Calculated properties

| Formula | Space group | System | Functional | Remark | Result |
|---|---|---|---|---|---|
| monoclinic MoVS₃Se | Cm | freestanding sheet, number of layers: 2 | vdW-DF3-opt1 | - | electronic DOS in a window of about ±0.2 eV centered on the Fermi energy 0.569 states/eV per atom |
| monoclinic Zr₂VCoCu₂ | C2/m | - | DFT-PBEsol | - | V/N 14.6 Å³/atom |
| hexagonal Hf₂Ni₁₂P₇ | P6̄ | Ti_Hf (15-fold site), substituted fraction x = 1/4 | PET-OMat-S (machine-learned potential) | - | substitution energy 0.50 eV |
| K2Li3I5 | C2/m | - | r2SCAN+rVV10 | - | calculated maximum gap around the Fermi energy 4.644 eV; calculated gap between the highest occupied and lowest unoccupied levels 4.644 eV |
| SnClBr | Pnma | neutral Br-on-Cl antisite, 24-atom cell, from the pure elements | DFT (LDA) | - | formation enthalpy 0.29 eV |
| In4Ga2PAs5 | Pm | neutral As-on-Ga antisite (site 1 of 2), 24-atom cell, from the pure elements | mBEEF | doubtful: it includes the strain energy of another functional's geometry | formation enthalpy 1.99 eV |
| Y8As3Te4Se | R-3m | neutral Te vacancy (site 2 of 2), 32-atom cell, from the pure elements | DFT-r2SCAN | - | formation enthalpy 3.94 eV |
| rhombohedral BaIrNiCu | R3m | Ag_Ir, substituted fraction x = 1/8 | DFT-PBEsol | - | electronic DOS in a window of about ±0.4 eV centered on the Fermi energy 0.794 states/eV per atom |